Simulation summary

crystal  symmetry  theory  resistivity ρ at 300 K [uOhm cm]  experiment
HfTi3N2  Amm2  r2SCAN meta-GGA  28.3  -
Ca2Zn5Ge  P21/m  r2SCAN meta-GGA  36.7  -
Tb3Cu4Sn2Ge2  Immm  r2SCAN meta-GGA  20.6  -
Ti2ZnN MAX phase  -  GGA-PBEsol  31.8  -
Pt3Bi2Se2  C2/m  r2SCAN meta-GGA  84.9  -
WC-type vanadium(III) nitride  P-6m2  GGA-PBEsol  18.9  VN (cubic (A1), Fm-3m): resistivity = 86 μΩ cm
Er3CSe2  P-3m1  r2SCAN meta-GGA  28.2  -
SrNiPdBi2  P21/m  r2SCAN meta-GGA  34.3  -
Y3CuAl3Si2  P-62m  GGA-PBEsol  36.2  -
MgNi2Sb  Fm-3m  r2SCAN meta-GGA  19.3  -
MgRu2Sb  Fm-3m  r2SCAN meta-GGA  4.3  -
YIrSi  Pnma  r2SCAN meta-GGA  55.2  -